First-principles data

crystal	case	theory	remark	result
InGaZnO4 (R3m) with Sb on 25% of the Zn sites (3.1×10²¹ cm⁻³)	crystal with Ga and Zn in separate layers, periodic array of neutral dopants, at the undoped r2SCAN lattice, site symmetry 1, no spin-orbit coupling	TASK on r2SCAN geometries	not checked against measurements; the host is distorted throughout the cell; another form is close in energy, and other methods may prefer it; its carriers are neither clearly free nor bound	band velocity relative to the undoped band's (corrected for the array's band folding, conduction band, at the level that one electron per dopant would reach) 0.80; spectral weight kept by the unfolded band (conduction band, at the level that one electron per dopant would reach) 69 %; share of the band on Sb (conduction band, at the level that one electron per dopant would reach) 10 %; share of the band on the replaced atom before doping (conduction band, at the level that one electron per dopant would reach) 1.9 %
R3m-structured InGaZnO4 with 4.9×10²⁰ Sb atoms per cubic centimeter in place of 4% of its In atoms	crystal with Ga and Zn in separate layers, periodic array of neutral dopants, at the undoped r2SCAN lattice, no spin-orbit coupling	LAK on r2SCAN geometries	not checked against measurements	band velocity relative to the undoped band's (corrected for the array's band folding, conduction band, at the level that one electron per dopant would reach) 0.95; spectral weight kept by the unfolded band (conduction band, at the level that one electron per dopant would reach) 82 %; share of the band on Sb (conduction band, at the level that one electron per dopant would reach) 3.5 %; share of the band on the replaced atom before doping (conduction band, at the level that one electron per dopant would reach) 1.1 %
BAs (F-43m) with Ge replacing 1.56% of the As atoms (5.7×10²⁰ cm⁻³)	periodic array of neutral dopants, at the undoped r2SCAN lattice, no spin-orbit coupling	TASK on r2SCAN geometries	not checked against measurements	band velocity relative to the undoped band's (corrected for the array's band folding, at the Fermi surface) 0.98; spectral weight kept by the unfolded band (at the Fermi surface) 94 %; share of the band on Ge (at the Fermi surface) 3.3 %; share of the band on the replaced atom before doping (at the Fermi surface) 0.9 %
anatase TiO2 (I41/amd) doped with Hf on 1.56% of the Ti sites (4.6×10²⁰ cm⁻³)	periodic array of neutral dopants, at the undoped r2SCAN lattice, no spin-orbit coupling	TASK on r2SCAN geometries	not checked against measurements	band velocity relative to the undoped band's (corrected for the array's band folding, conduction band, at the level that one electron per dopant would reach) 1; spectral weight kept by the unfolded band (conduction band, at the level that one electron per dopant would reach) 98 %; share of the band on Hf (conduction band, at the level that one electron per dopant would reach) 0.1 %; share of the band on the replaced atom before doping (conduction band, at the level that one electron per dopant would reach) 1.5 %
P6_3mc AlN with a substitutional Sn_Al concentration of 6.7×10²⁰ cm⁻³ (1.39% of Al sites)	periodic array of neutral dopants, at the undoped r2SCAN lattice, no spin-orbit coupling	r2SCAN meta-GGA	not checked against measurements	band velocity relative to the undoped band's (corrected for the array's band folding, conduction band, at the level that one electron per dopant would reach) 0.82; spectral weight kept by the unfolded band (conduction band, at the level that one electron per dopant would reach) 72 %; share of the band on Sn (conduction band, at the level that one electron per dopant would reach) 7.5 %; share of the band on the replaced atom before doping (conduction band, at the level that one electron per dopant would reach) 0.6 %
Zn2SnO4 (P4122), with 6.25% of O replaced by Cl (3.1 × 10^21 cm^-3)	periodic array of neutral dopants, site beside 3 Zn and 1 Sn, at the undoped r2SCAN lattice, no spin-orbit coupling	r2SCAN meta-GGA	not checked against measurements	band velocity relative to the undoped band's (corrected for the array's band folding, at the Fermi surface) 0.95; spectral weight kept by the unfolded band (at the Fermi surface) 89 %; share of the band on Cl (at the Fermi surface) 3.8 %; share of the band on the replaced atom before doping (at the Fermi surface) 3.6 %
crystalline silicon (Fd-3m) with 3.9×10²⁰ cm⁻³ of beryllium impurities occupying 0.781% of the lattice sites	periodic array of neutral dopants, at the undoped r2SCAN lattice, no spin-orbit coupling	LAK on r2SCAN geometries	not checked against measurements; the mass is rough, as the band is strongly mixed	band velocity relative to the undoped band's (corrected for the array's band folding, at the Fermi surface) 0.90
InAlP2 (P-4m2) with Mg on 12.5% of the In sites (1.4×10²¹ cm⁻³)	ordered alloy, periodic array of neutral dopants, at the undoped r2SCAN lattice, no spin-orbit coupling	TASK on r2SCAN geometries	not checked against measurements	band velocity relative to the undoped band's (corrected for the array's band folding, at the Fermi surface) 0.91; spectral weight kept by the unfolded band (at the Fermi surface) 90 %; share of the band on Mg (at the Fermi surface) 1.0 %; share of the band on the replaced atom before doping (at the Fermi surface) 2.1 %